First-principles data

K2PtAs2 in Pbca was studied in r2SCAN meta-GGA, where its net moment equals 0.0 μB per atom.

Ti8Co16Ga3Ge4C2 in I4/mmm was studied in r2SCAN meta-GGA, where its theoretical band gap equals 0.0 eV.

YCu3Ga4O12 in C2/m was studied in r2SCAN meta-GGA, where its largest atomic moment equals 0.99 μB, its magnetisation equals 0.00 T and its lead of parallel spins over the best other order equals -10 meV per magnetic atom.

SrZnBi2 in I4/mmm was studied in r2SCAN meta-GGA, where its volume equals 30 Å³ per atom.

Within DD-RSH-CAM, KAlSi3O8 in Cm is found to have a theoretical band gap of 10.1 eV.

Within r2SCAN+rVV10, NaLaBe4N4 in I4/mcm is found to have an energy of formation of -1.2 eV per atom.

NaNO in P-1 was studied in r2SCANh, where its volume equals 11 Å³ per atom.

Within an independent-particle absorption spectrum (r2SCAN, shifted to G0W0's gap), ZnNH (zinc imide) in Cc (gap: G0W0, wavelength: 589, thickness: 500) is found to have a theoretical height of the onset of absorption above the band gap of 0.02 eV, a refractive index at 589 nm of 2.13 and a birefringence at 589 nm of 0.218.